Computed values

With PBE, we obtain for the Fe$_{2}$Co$_{2}$PtNi (110) surface (space group P4/mmm) (8.2 Å thin film) a maximum site-projected spin moment of 2.978 μB.
With PBEsol, we obtain for Heusler LiPd2Ge (space group Fm-3m) a V/N of 13.5 Å³ per atom.
Calculations on the (001) surface of HfTiO4 (space group P2/c) (5.1 Å film) with PBE yield a CBM depth below vacuum of 3.19 eV.
Calculations on a neutral vacancy on the Pd sublattice (VPd) (next to 12 Pd) in PtPd$_{4}$ (space group R-3m) (35 atoms/cell) with PBEsol (remark: doubtful) yield a N(E) within ~0.4 eV of E$_{F}$ of 1.569 states/eV per atom.
With r2SCAN, we obtain for the (110) surface of zinc-blende AlP (space group F-43m) (5.8 Å film) an ionization potential of 5.76 eV.
With r²SCAN+rVV10, we obtain for a P substitutional on S (PS) (3-fold site) in antimony sulfide (space group C2/m) (substitution level 1/18) (remark: doubtful: it includes the strain energy of another functional's geometry) a ΔE$_{sub}$ of 1.64 eV.
Calculations on a Mn substitutional on Cu (MnCu) in silver copper sulfide (space group Pnma) (25% Mn doping) with PBE yield a net spin magnetization integrated over the cell of 3.929 μB and a maximum site-projected spin moment of 3.807 μB.
With WC, we obtain for the IrPtSi$_{2}$ (010) surface (space group P2$_{1}$/m) (7.1 Å thin film) a N(E) within ~0.2 eV of E$_{F}$ of 0.438 states/eV per atom.
With PBE, we obtain for an atomically thin sheet of Fe$_{4}$S$_{2}$TeSe (remark: doubtful) a mean nearest-neighbour (NN) spacing of 2.226 Å, a z$_{max}$ − z$_{min}$ of the atomic positions of 2.796 Å, a cell parameter a of 5.209 Å, an average distance from Se to its 4 nearest neighbors of 2.316 Å and an average distance from Te to its 4 nearest neighbors of 2.485 Å.
With PBEsol+D3(BJ), we obtain for the CdZnSSe (010) surface (space group Pmc2$_{1}$) (21.1 Å thin film) (remark: doubtful: it includes the strain energy of another functional's geometry) a γ$_{surf}$ of 0.61 J m⁻².
Calculations on the ZrGeTe$_{4}$ (110) surface (space group Cmc2$_{1}$) (7.7 Å thin film) with PET-MAD-S 1.6+D3(BJ) (machine-learned potential) yield a γ$_{surf}$ of 0.76 J m⁻².
With HSE06, we obtain for an atomically thin sheet of Hf$_{2}$TiSnS$_{8}$ (space group P2/m) (layer count 1) a calculated minimum direct band gap of 1.524 eV.
With PBE, we obtain for PbCdTe2 (space group R-3m) a N(E) within ~0.4 eV of E$_{F}$ of 0.147 states/eV per atom, a Voigt–Reuss–Hill shear modulus of 18.83 GPa, a modulus of elasticity (Hill average) of 49.40 GPa, an elastic tensor component C$_{11}$ of 67.54 GPa, an elastic tensor component C$_{12}$ of 31.13 GPa and an elastic tensor component C$_{13}$ of 32.91 GPa.
With PBE, we obtain for a neutral vacancy on the O sublattice ($\mathrm{v_{O}}$) (next to 2 Hf and 1 V) in HfVO$_{4}$ (space group Cmmm) (24 atoms/cell) a N(E) within ~0.4 eV of E$_{F}$ of 0.482 states/eV per atom, a spin polarisation of the electronic states near the Fermi level of 99.44 % and a net spin magnetization integrated over the cell of 6 μB.
With r2SCAN, we obtain for the (11-20) surface of Ga2AlAsSb2 (space group P3m1) (6.4 Å film) a γ$_{surf}$ of 0.62 J m⁻².
Calculations on BaCaCu$_{4}$O$_{4}$ (space group I-4m2) with r2SCAN yield a density of 5.494 g/cc, a mean nearest-neighbour (NN) spacing of 1.958 Å, a cell parameter a of 5.551 Å, a c-axis lattice parameter of 9.724 Å, an average distance from Ca to its 2 nearest neighbors of 2.283 Å and an average distance from Ba to its 2 nearest neighbors of 2.583 Å.
Calculations on Sb2SSeTe (space group R3m) with MACE-MPA-0+D3(BJ) (machine-learned potential) yield a minimum optical phonon frequency ω$_{min}$ at the Γ point (imaginary modes negative) of 58.37 cm⁻¹.
Calculations on a Sb substitutional on Si (SbSi) (site 1 of 2) in MgZnSi$_{2}$O$_{6}$ (space group R3) (substitution level 1/8) with PBEsol yield a cell parameter a of 4.851 Å, a c-axis lattice parameter of 13.74 Å, a mean dopant-site bond length (CN = 6) of 2.079 Å and a relative change in mean atomic volume of 4.607 %.
With LDA, we obtain for a Sb substitutional on Ti (SbTi) (next to 3 S and 3 Se) in Ti$_{4}$S$_{2}$Se$_{3}$Te$_{3}$ (space group P3m1) (25% Sb doping) a N(E) within ~0.4 eV of E$_{F}$ of 0.672 states/eV per atom.
Calculations on ordered Si$_{0.5}$Ge$_{0.5}$ (space group P3m1) with PBE yield a calculated max. energy gap near E$_{F}$ of 0.490 eV and a calculated HOMO-LUMO energy gap ΔE$_{HL}$ of 0.490 eV. When Si0.5Ge0.5 (alloy, amorphous) is measured, the optical gap is 1.43 eV (film, hydrogenated a-Si,Ge:H, about 50 at.% Ge, magnetron sputtered, Tauc plot).
Calculations on a Sb substitutional on Sn (SbSn) in HfSnSi$_{2}$O$_{8}$ (space group I-4m2) (substitution level 1/4) with PBEsol (remark: doubtful: it includes the strain energy of another functional's geometry) yield a ΔE$_{sub}$ of 1.66 eV.
With PBE, we obtain for the In$_{2}$AlAs$_{2}$Sb (100) surface (space group Imm2) (8.7 Å thin film) a calculated band-gap energy of 0.91 eV.
With PBE+D3(BJ), we obtain for Sb$_{4}$As$_{3}$Br$_{3}$ (space group C2/m) a cell parameter a of 18.87 Å, a length of lattice vector b of 4.035 Å, a c-axis lattice parameter of 7.314 Å, a density of 5.704 g/cc, a mean nearest-neighbour (NN) spacing of 2.820 Å and a β (conventional cell) of 95.94 deg.
With r2SCAN, we obtain for a Bi substitutional on vanadium ($\mathrm{Bi_{V}}$) in VNb$_{2}$CN$_{2}$ (space group P-6m2) (substitution level 1/4) a cell parameter a of 2.991 Å, a c-axis lattice parameter of 8.489 Å, a mean dopant-site bond length (CN = 6) of 2.371 Å and a relative change in mean atomic volume of 6.024 %.